Calculated properties

Crystal; Symmetry; System; Method; Remark; Result
O vacancy in the interfacial region of orthorhombic Hf0.5Zr0.5O2(100) on amorphous SiO2; -; 5.0 Å into the amorphous SiO2 from interface 1, total charge 0, reaction: Si-Si + a free H atom → Si• + H-Si, or a bridge of H; LC-ωPBE; "one path at one site in one model; may include a change elsewhere in the stack; not checked against measurements"; "forward barrier 0.05 eV; reverse barrier 1.41 eV; reaction energy (final less initial state) -1.35 eV"
Al(EtCp)Cl2 adsorbed on Al/Co-terminated CoAl(110); -; -; rev-vdW-DF2; -; "zero-point energy change on adsorption -0.05 eV; net Bader charge on the adsorbate -0.80 e; work function change on adsorption (one adsorbate per 1.6 nm²) -0.15 eV; highest harmonic wavenumber of the adsorbate 3051 cm-1"
gas-phase dissociative electron attachment e⁻ + nPrCHO → nPr + HCO⁻; -; parent molecule: butanal; CCSD(T)//ωB97X-D3(BJ); not checked against measurements; thermochemical threshold energy at 0 K 3.22 eV
tetragonal In5IrLa; P4/mmm; relaxed using the r2SCAN functional; LAK + Boltzmann transport with a constant relaxation time; the same calculation in r2SCAN missed its lab check on Hall coefficients for a constant mean free path; "ordinary weak-field Hall coefficient at 295 K (negative if electron-like) (field along a) 0.410 ×10⁻¹⁰ m³/C; ordinary weak-field Hall coefficient at 295 K (negative if electron-like) (field along c) -4.50 ×10⁻¹⁰ m³/C; ordinary weak-field Hall coefficient at 295 K (negative if electron-like) (averaged over directions) -1.23 ×10⁻¹⁰ m³/C"
loss of one Cl atom from adsorbed SiCl3F to the Co/Si-terminated CoSi(100) surface, leaving SiCl2F* and Cl*; -; -; rev-vdW-DF2; not checked against measurements; reaction energy (each species adsorbed separately) -1.16 eV
gaseous PO2H; -; name: hydridodioxophosphorus; ωB97M-V//ωB97X-D3(BJ); -; change in the cation's energy on relaxing from the neutral's geometry -0.46 eV
amorphous Al2O3 with 7.2 OH per nm²; -; "MoCl5 adsorbed on a full inhibitor layer of butyltrihydroxysilane (bound by Si(nBu)(OH)3 + OH* → SiC4H11O3* + H2O; 3.6 per nm²), less one molecule per cell,, 1.11 nm² cell, gas at 10 Pa"; transition-state theory on r2SCAN+rVV10; "not checked against measurements; one patch of a glass that a learned potential made; the reference layer relaxed to a lower form; the slab has a lower form; with estimated vibrations"; log10 of the equilibrium fractional coverage by the intact molecule, ignoring reactions (400 °C) -3.7
acetylacetone (enol) adsorbed on dried amorphous SiO2, with strained, exposed Si and 1.4 free OH per nm²; -; undissociated, 0.69 molecules/nm²; RPA@PBEsol//r2SCAN+rVV10; "this method missed its lab check; one small patch, and a learned potential made the glass; the surface is metastable, as it has a lower form; at best metastable, as a reacted form is lower in r2SCAN+rVV10"; adsorption energy (negative if bound) -1.49 eV
Ga2O3 in non-crystalline form; -; one H2 molecule, most stable site in a single supercell, center 2.31 Å from the nearest unperturbed host atom, shortest guest–host distance d(H–O) = 2.18 Å; PBE0-D3(BJ) on r2SCAN+rVV10 geometries; "not checked against measurements; a learned potential made the glass; for the intact gas, which may also react with the glass; a lower site may be missing"; solution energy (from the free gas, negative if bound) 0.22 eV
full-Heusler AlAu2Sc; -; relaxed using the r2SCAN functional; HSE06; -; mean Fermi velocity 9.33 ×10⁵ m/s
gas-phase dissociation AlMe2(OSiMe3) → AlMe(OSiMe3) + CH3; -; -; r2SCAN-D4//ωB97X-D3(BJ); not checked against measurements; bond dissociation energy at 0 K 3.25 eV
V_Hf on the Hf/Si-terminated (001) surface of FeB-type HfSi; -; unreconstructed surface, lowest-energy termination; r2SCAN + transition-state theory with r2SCAN vibrations; "this method missed its lab check on pure metals' adatoms; uses lower magnetic states in which it wasn't relaxed; this ideal face wouldn't be stable in equilibrium"; "log10 of the defect's own diffusion coefficient in cm²/s at 300 °C (along [010]) -18.5; log10 of the surface mass-transport diffusivity δD in cm³/s at 100 °C (along [010], stoichiometric crystal) -44.7; log10 of the surface mass-transport diffusivity δD in cm³/s at 300 °C (along [010], stoichiometric crystal) -32.3; log10 of the surface mass-transport diffusivity δD in cm³/s at 400 °C (along [010], stoichiometric crystal) -28.9"
cubic carbon (C); Fd-3m; point defect Cl_C, N_defect = 1e20 cm^-3, charge state +1, free-carrier scattering omitted; HSE06 (partly with r2SCAN force constants) + T-matrix and Boltzmann transport; "the same calculation in r2SCAN missed its lab check on dopants that give free carriers; from a small supercell, whose images affect the defect strongly"; "lattice thermal conductivity at 300 K (free paths limited by boundaries to 20 nm) 57.5 W/(m K); lattice thermal conductivity at 300 K (free paths limited by boundaries to 100 nm) 134 W/(m K); lattice thermal conductivity at 300 K (free paths limited by boundaries to 1000 nm) 237 W/(m K)"
isolated Mn⁰–Mn⁰ atom pair; -; lowest-lying state found, central collision (b = 0), energy in the centre-of-mass frame; scalar-relativistic MP2; "not checked against measurements; less sure, as one determinant describes the pair poorly"; distance of closest approach (at 3 eV) 1.823 Å
(0001)-oriented wurtzite Al0.67Sc0.33N between short-circuited titanium-terminated TiN(111) electrodes; -; 8 cation planes thick, ordered alloy with zigzag chains of the rarer cation, rock-salt TiN strained to fit the film, abrupt single-domain model, with 1 N added for each outermost cation at its top interface, polarized away from the top interface, at the interface that the polarization points away from; r2SCAN+rVV10; "not checked against measurements; the electrode is strained by up to 5.6%; an electrode reconstructed"; "areal density of contacts from the film's Sc to the electrode's Ti 7.2 per nm²; shortest length of contacts from the film's Sc to the electrode's Ti 2.95 Å; mean length of contacts from the film's Sc to the electrode's Ti 3.45 Å"
cyclo[C(CHCH3)CHCHCHCH] adsorbed on Ni(111); -; -; RPBE//rev-vdW-DF2; the same calculation in rev-vdW-DF2 missed its lab check on binding energies; "harmonic free energy of adsorption at 10 Pa (200 °C) 0.55 eV; harmonic free energy of adsorption at 10 Pa (300 °C) 0.85 eV; harmonic free energy of adsorption at 10 Pa (400 °C) 1.14 eV"
(100)-oriented Si slab with a 2×1 reconstruction and every dimer atom singly terminated by Cl; -; one impact of a neutral 5 eV H atom, incident along the normal, on a line that passes 1.91 Å from Si 1.2 Å below the top and 0.14 Å from Si 2.5 Å below the top, slab at 0 K, at the moment of the greatest force on the projectile; RPBE on r2SCAN geometries; "not checked against measurements; one trajectory, not a mean"; potential energy (relative to the slab at rest and the projectile far away) 4.94 eV
the gas-phase dissociative ionization e⁻ + RuF2(CO)2 → RuF(CO)2⁺ + F + 2 e⁻; -; -; CCSD(T)//ωB97X-D3(BJ); "not checked against measurements; a ground state's spin is unsure"; thermochemical threshold energy at 0 K 12.52 eV
Mo2OsB2; Pnnm; r2SCAN structure, axes c < a < b; r2SCAN with spin–orbit coupling; -; ballistic conductance per area (across the (111) plane) 0.623 ×10¹⁵ S/m²
single K adatom on freestanding single-layer h-BN with an B-centred tetravacancy (central B and its three neighbours removed); -; -; r2SCAN+rVV10; this method missed its lab check; "binding energy (at its deepest site, against the free atom, positive if bound) 0.89 eV; energy relative to the free atom (at the transition state for passing through) 1.74 eV; energy relative to bulk K (at its deepest site) 0.03 eV; energy relative to bulk K (at the transition state for passing through) 2.66 eV; energy relative to an adatom on the pristine sheet (at its deepest site) -0.70 eV; energy relative to an adatom on the pristine sheet (at the transition state for passing through) 1.93 eV"
BAs; F-43m; Si on As's site at the coherent twin boundary on (111), a rotation twin, charge -1, relative to its site in the bulk on the polar fault's lower-energy side; r2SCAN (VASP); "not checked against measurements; uncertain by about 0.005 eV from the potential step across the fault"; "site energy (1.1 Å from the fault's middle towards the cation face, in hexagonal stacking) 0.013 eV; site energy (1.7 Å from the fault's middle towards the anion face, in cubic stacking) 0.024 eV; site energy (3.8 Å from the fault's middle towards the cation face, in cubic stacking) -0.006 eV; site energy (4.5 Å from the fault's middle towards the anion face, in cubic stacking) 0.030 eV; site energy (6.6 Å from the fault's middle towards the cation face, in cubic stacking) -0.001 eV"
adsorbate-free β-Si3N4(0001) surface; -; "band of the skeletal bend at N bonded to two C and Hf (mixed with the skeletal bend at Hf bonded to four N and Si; one mode per cell) at the reacting site after the step Hf(NEtMe)4 → Hf(NEtMe)3* + NEtMe*, cell covering 1.5 square nanometres"; rev-vdW-DF2; "such values missed their lab check in r2SCAN+rVV10; the product may have lower forms"; harmonic wavenumber 406 cm-1
4-atom Ni cluster on TiN(111) terminated by a complete O layer at the positions of the next N layer; -; lowest-energy structure found, unreacted with the surface; r2SCAN+rVV10; "this method missed its lab check; rests on an intact structure that is metastable against reacting with the surface; an idealized termination"; energy to split into adsorbed clusters of 2 and 2 atoms 2.28 eV
gas-phase ion-pair formation e⁻ + C6H5I → C6H4I⁺ (SMILES Ic1[c]cccc1) + H⁻ + e⁻; -; parent molecule: iodobenzene; ωB97M-V//ωB97X-D3(BJ); not checked against measurements; thermochemical threshold energy at 0 K 12.27 eV